crystal, symmetry, theory, mean longitudinal optical phonon energy [meV]
BaCuLaTe3, Cmcm, r²SCAN+rVV10 and r²SCAN, 17
CuS8Sc5, F-43m, r²SCAN, 45
Au3Sb4Sm3, I-43d, r²SCAN+rVV10 and r²SCAN, 13
In2STe2, I41md, r²SCAN+rVV10 and r²SCAN, 19
CaCuSe3Y, Cmcm, r²SCAN, 27
C2Ca, Immm, r²SCAN, 51
Hf2N2O, P1, r²SCAN, 77
BeCN2, I-4m2, r²SCAN, 115
NbO12P3Ti, R3c, r²SCAN, 95
Li8N2Te, I41md, r²SCAN, 47
O6Ta2Zn, P321, r²SCAN, 81
Se2TlTm, R-3m, r²SCAN+rVV10 and r²SCAN, 20
wurtsalt N2ZnZr, -, r²SCAN, 74
ilmenite-type AgO3Sb, -, r²SCAN, 47
LiN4ReSr2, P21/m, r²SCAN, 46
alpha-FeP4, P21/c, r²SCAN, 46
B36CMg3Si9, R3m, r²SCAN, 21
TmAgSe2, P212121, r²SCAN, 23
SSb2Se2, R3m, r²SCAN+rVV10 and r²SCAN, 22
Sr2YAlTe5, Cmc21, r²SCAN+rVV10 and r²SCAN, 18
stillwellite-type BLaO5Si, P31, r²SCAN, 64
Ge3Se4Sr, Pm, r²SCAN+rVV10 and r²SCAN, 18
ordered SnSe0.5S0.5, Pmn21, r²SCAN+rVV10 and r²SCAN, 26
BeCd3Te4, P-43m, r²SCAN+rVV10 and r²SCAN, 23